PBEsol predicts that a (100) slab of barium aluminum sulfide (about 8 Å thick (on the ordered crystal's own axes)) has a computed energy band gap of 3.5 eV.
HSE06 gives the (010) face of dimagnesium silicate (Fddd, No. 70) (9.3 Å film) a computed energy band gap of 5.5 eV. Experiment gives bulk Mg2SiO4 (forsterite, Pnma) a band gap of 8.7 eV (300 K, normal-incidence specular reflectance).
PBEsol predicts that platinum(III) bromide (C2/c, No. 15) has a computed energy band gap of 0.7 eV.
LDA gives the (010) surface of Rb2Na3Br5 (C2/m) (6.7 Å film) a computed energy band gap of 3.3 eV.
r2SCAN predicts that the (010) surface of Cs2Cd2OSe2 (C2/m) (10.8 Å film) has a computed energy band gap of 2.1 eV.
HSE06 gives the (001) face of CoCu2Al8 (C2/m, No. 12) (9.9 Å film) a computed energy band gap of 0.0 eV.
rVV10 gives a two-dimensional crystal of In2SeS (P6_3mc, No. 186) (1 layer) a computed energy band gap of 1.4 eV.
TM gives the (001) face of ZrCoGe (P4/nmm, No. 129) (12.8 Å film) a computed energy band gap of 0.0 eV.